Q: What does r²SCAN+rVV10 give for a C atom (bonded to H and 2 C; one of 4 alike) of intact adsorbed benzotriazole on bare monoclinic ZrO2(-111) (coverage 0.75 per nm²)?
A: The carbon–hydrogen bond length is 1.08 Å, the smallest bond length d(C–C) is 1.38 Å, the maximum bond distance r$_{max}$(C–C) is 1.41 Å and the height above the topmost non-hydrogen atom of the adsorbate-free surface is 3.0 Å.

Task: estimate the r²SCAN+rVV10 result for a C atom (in a molecule with no bond to the surface; bonded to 3 H and C; one of 4 alike) of intact adsorbed Pd(acac)2 on hydroxylated α-cristobalite SiO$_2$(101) (single silanols, 4.9 OH/nm²) (surface coverage 0.61 nm⁻²).
Answer: carbon–hydrogen bond length 1.09 Å, length of the C–C bond 1.50 Å and height above the topmost non-hydrogen atom of the adsorbate-free surface 1.9 Å

Task: estimate the r²SCAN+rVV10 result for a C atom (in C7H9Ru; bonded to 2 H and 2 C) of the adsorbed product of the step Ru(EtCp)2 → Ru(EtCp)* + EtCp* on clean Ir(111) surface (surface coverage 0.98 nm⁻²) (remark: the product may have lower forms).
Answer: carbon–hydrogen bond length 1.10 Å, smallest bond length d(C–C) 1.49 Å, maximum bond distance r$_{max}$(C–C) 1.52 Å and height above the topmost non-hydrogen atom of the adsorbate-free surface 3.6 Å